When CH adsorbed on the Ir (111) facet is calculated with RPBE//rev-vdW-DF2 (remark: the same calculation in rev-vdW-DF2 missed its lab check), the formation energy relative to CH4(g) and H2(g) is 0.82 eV.
We ran optB88-vdW//rev-vdW-DF2 on AlCl2 adsorbed on the Cu (111) facet (remark: the same calculation in rev-vdW-DF2 missed its lab check) and found that its formation energy with Al(s), HCl(g) and H2(g) as reference states is -3.29 eV.
When OH adsorbed on Mo(110) with an Br precoverage of 6.2 nm⁻² (1.12 nm² cell) is calculated with rev-vdW-DF2 (remark: this method missed its lab check on clean surfaces), the formation energy relative to H2O(g) and H2(g) is -1.18 eV and the E_ads − E_ads(clean surface), positive if weaker is 0.23 eV.
We ran HSE06 hybrid DFT on O interstitial in amorphous In-Zn-O (In:Zn = 1:2) (at a site where it rests at charge 0 as a peroxide ion, with O bonded to Zn at 1.94 Å, In at 2.29 Å, In at 2.55 Å, and O bonded to Zn at 1.99 Å, In at 2.18 Å, Fermi level at the conduction band minimum, against ½O2) (remark: a learned potential made the glass; not checked against measurements, and a related check on crystals missed; one site in one model) and found that its ΔE_f (charge 0) is 0.97 eV and its ΔE_f (charge -2) is -1.31 eV.
When Cl_i in amorphous InGaZnO4 with a low mass density of 4.75 g/cm³ (at a site where it rests at charge -1 as a chloride ion, with Cl bonded to In at 2.47 Å, Zn at 2.80 Å, Fermi level at the conduction band minimum, against ½Cl2) is calculated with HSE06 hybrid DFT (remark: a learned potential made the glass; not checked against measurements; one site in one model), the ΔE_f (charge -1) is -1.97 eV.
We ran rev-vdW-DF2 on CH3CCHCCH3/IrAl(110) with mixed Al/Ir termination (remark: this method missed its lab check) and found that its formation energy relative to CH4(g) and H2(g) is 3.83 eV.
When BH2 adsorbed on the Ru (10-11) facet is calculated with RPBE//rev-vdW-DF2 (remark: the same calculation in rev-vdW-DF2 missed its lab check), the formation energy relative to BH3(g) and H2(g) is -2.20 eV.
We ran HSE06 (relaxed in HSE06) on a single Cl-for-O substitution in an amorphous oxide with cation composition In:Ga:Zn = 1:1:2 (at an O site originally bonded to Zn at 1.98 Å, In at 2.11 Å, Zn at 2.13 Å, In at 2.21 Å, Fermi level at the conduction band minimum, against ½Cl2 and ½O2) (remark: a learned potential made the glass; not checked against measurements; one site in one model) and found that its ΔE_f (charge +1) is 1.93 eV and its ΔE_f (charge -1) is 4.61 eV.
We ran RPBE//rev-vdW-DF2 on cyclo-CH(O)CH2CH2CHCHCH adsorbed on Rh(111) (remark: the same calculation in rev-vdW-DF2 missed its lab check) and found that its ΔE_f (vs. H2O(g), CH4(g), H2(g)) is 7.57 eV.
We ran HSE06 hybrid DFT on nitrogen substituting for oxygen in amorphous indium gallium oxide with In:Ga = 1:1 (at an O site originally bonded to Ga at 1.88 Å, Ga at 1.93 Å, In at 2.17 Å, Fermi level at the conduction band minimum, against ½N2 and ½O2) (remark: a learned potential made the glass; not checked against measurements, and a related check on crystals missed; one site in one model) and found that its ΔE_f (charge +1) is 5.34 eV and its ΔE_f (charge -1) is 4.13 eV.
When a peroxy linkage formed by self-trapped holes (charge state +2) in an amorphous oxide of In and Zn in the atomic ratio 5:1 (on atoms within a few Å of an O site at the top of the valence band, originally bonded to Zn at 1.87 Å, Zn at 1.88 Å, In at 2.07 Å, Fermi level at the conduction band minimum, against the perfect film) is calculated with DD-PBE0 (remark: a learned potential made the glass; not checked against measurements, and a related check on crystals missed; one site in one model), the ΔE_f (charge +2) is 2.77 eV.
When CH2CHCH adsorbed on Si-terminated C54-TiSi2(111) is calculated with rev-vdW-DF2 (remark: this method missed its lab check), the formation energy relative to CH4(g) and H2(g) is 2.72 eV.